Calculated properties

Formula; Space group; Case; Method; Work function φ [eV]
Ta2Ti (100) surface; P4_2/mnm; -; DFT-r2SCAN; 3.74
La2NiCu2; C2/m; (001) surface, no spin; DFT-r2SCAN; 2.77